We ran PET-OMat-S+D3(BJ) (machine-learned potential) on Bi substituting for Zn in Mg2CdZnO4 (Pmm2) (1 in 4) and found that its substitution energy E_sub is 2.23 eV.
When D03 Fe3Ni is calculated with DFT (PBEsol), the density of states within about 0.4 eV of the Fermi energy is 1.111 states/eV per atom, the DOS spin polarization near E_F is -47.38 % and the maximum site-projected spin moment is 2.643 Bohr magnetons.